First-principles data

1. alpha-Al<sub>2</sub>O<sub>3</sub>(0001) bearing 5.1 terminal OH/nm² and 5.1 bridging OH/nm², etch step *Al + *OH + HI(g) → *Al-I + H2O(g) (HI turning OH into H2O), computational cell spanning 1.37 nm² in the surface plane: r²SCAN+rVV10 length of the new aluminum–iodine bond in the reaction product 2.50 angstrom